Computed values

| Formula | System | Method | Remark | Free-hole count per dopant |
|---|---|---|---|---|
| zinc-doped AlSb (F-43m) with a dopant concentration of 2.7×10²⁰ atoms/cm³ (1.56% of the aluminum replaced) | periodic doping, neutral charge state, lattice vectors held at pristine r2SCAN+rVV10 values, SOC off | LAK on r²SCAN geometries | not checked against measurements | 1 |
| InAlP2 (P-4m2) with Ge replacing 6.25% of the P atoms, i.e. 1.4×10²¹ Ge atoms per cm³ | ordered alloy, periodically repeated neutral dopants, lattice constants fixed at the undoped r2SCAN values, no SOC | DFT (r2SCAN) | not checked against measurements; one dopant per cell can't show mixed charge states | 1 |
| zinc-doped GaP (F-43m) with a dopant concentration of 3.9×10²⁰ atoms/cm³ (1.56% of the gallium replaced) | periodically doped with neutral impurities, r2SCAN cell parameters from before doping, excluding SOC | LAK on r²SCAN geometries | not checked against measurements | 1 |
| hexagonal 2H-WSe2 (P63/mmc) with Se sites 2.08% occupied by P (6.7×10²⁰ dopants/cm³) | ordered uncharged dopants in a bulk layered crystal, r2SCAN+rVV10-optimized lattice of the undoped material, spin-orbit effects ignored | r²SCAN on r²SCAN+rVV10 geometries | not checked against measurements | 1 |
| cadmium-doped InSb (F-43m) with a dopant concentration of 9.0×10²⁰ atoms/cm³ (6.25% of the indium replaced) | periodic doping, neutral charge state, lattice vectors held at pristine r2SCAN+rVV10 values, SOC off | LAK on r²SCAN geometries | not checked against measurements | 1 |
| F-43m ZnSe with [P_Se] = 1.4×10²¹ cm⁻³ (6.25% of Se sites) | periodically doped with neutral impurities, r2SCAN cell parameters from before doping, excluding SOC | TASK on r²SCAN geometries | not checked against measurements | 1 |
| heavily Zn-doped GaAlAs2 (P-4m2) with 3.12% substitution on the Ga sublattice (3.4×10²⁰ cm⁻³) | ordered alloy, periodically repeated neutral dopants, lattice constants fixed at the undoped r2SCAN values, no SOC | DFT (r2SCAN) | not checked against measurements | 1 |
| 3C-SiC (space group F-43m) with 1.56% of the Si atoms replaced by B (7.6×10²⁰ cm⁻³) | periodically doped with neutral impurities, r2SCAN cell parameters from before doping, excluding SOC | LAK on r²SCAN geometries | not checked against measurements | 1 |
| manganese-doped GaAs (F-43m) with a dopant concentration of 6.9×10²⁰ atoms/cm³ (3.12% of the gallium replaced) | neutral impurities periodically arranged on sites of -43m symmetry, undoped crystal's r2SCAN cell dimensions, no spin-orbit interaction | DFT (r2SCAN) | not checked against measurements; one dopant per cell can't show mixed charge states | 1 |
| heavily Tl-doped Si3Ge (P-4m2) with 1.04% substitution on the Si sublattice (3.8×10²⁰ cm⁻³) | ordered alloy, charge-neutral dopants repeated periodically, Si_2Ge_2-coordinated site, cell at the pristine-host r2SCAN lattice, site symmetry mm2 (C2v), spin-orbit omitted | DFT (r2SCAN) | not checked against measurements; another form is close in energy, and other methods may prefer it; one dopant per cell can't show mixed charge states | 1 |
| mercury-doped InAs (F-43m) with a dopant concentration of 5.6×10²⁰ atoms/cm³ (3.12% of the indium replaced) | periodic doping, neutral charge state, lattice vectors held at pristine r2SCAN+rVV10 values, SOC off | TASK on r²SCAN geometries | not checked against measurements | 1 |
| heavily Zn-doped Si3Ge (P-4m2) with 2.08% substitution on the Si sublattice (7.5×10²⁰ cm⁻³) | ordered alloy, charge-neutral dopants repeated periodically, Si_2Ge_2-coordinated site, cell at the pristine-host r2SCAN lattice, site symmetry mm2 (C2v), spin-orbit omitted | HSE06 on r²SCAN geometries | not checked against measurements; another form is close in energy, and other methods may prefer it; one dopant per cell can't show mixed charge states | 2 |
| BAs (F-43m) with Be on 3.12% of the B sites (1.1×10²¹ cm⁻³) | periodic array of neutral dopants, at the undoped r2SCAN lattice, no spin-orbit coupling | LAK on r²SCAN geometries | not checked against measurements | 1 |